Q: What does PET-OMat-S (machine-learned potential) give for Cd$_{2}$Ge$_{2}$AsP$_{3}$ (No. 5) (uniaxial [100] strain of -1%) (remark: without LO-TO splitting)?
A: The top optical phonon is 360 cm⁻¹.

Task: estimate the r2SCAN result for BaLa$_{2}$SnO$_{6}$ (No. 146) (uniaxial [0001] strain of -3%).
Answer: lowest optical phonon at the zone centre (negative if imaginary) 89.89 cm⁻¹, mean electronic relative permittivity 4.077, long-wavelength refractive index (mean over directions) 2.019 and birefringence (extraordinary less ordinary index) -0.080

Task: estimate the r2SCAN result for ordered Sn$_{0.4}$Si$_{0.4}$Ge$_{0.2}$ (No. 160) (uniaxial [0001] strain of -2.4%) (remark: without LO-TO splitting).
Answer: top optical phonon 419 cm⁻¹

Q: What does PBEsol give for Cs2NaInCl4 (P2/m)?
A: The mean electron mass is 0.64 electron masses.

Q: What does PET-MAD-S 1.6 (machine-learned potential) give for MgAgCl$_{3}$ (No. 148)?
A: The volume is 22.3 Å³ per atom.

Task: estimate the SCAN result for MgSc$_{3}$Cu$_{2}$ (No. 123) (fixed MgSc$_{3}$Ru$_{2}$ cell).
Answer: density of states within about 0.2 eV of the Fermi level 0.610 states/eV per atom

Task: estimate the HSE06 result for Cu$_{2}$InAlTe$_{4}$ (No. 82).
Answer: calculated band gap 1.56 eV

Q: What does r2SCAN give for InScB2N4 (I-42m)?
A: The lowest optical phonon at the zone centre (negative if imaginary) is 213.9 cm⁻¹, the mean electronic relative permittivity is 7.104, the long-wavelength refractive index (mean over directions) is 2.665 and the birefringence (extraordinary less ordinary index) is 0.386.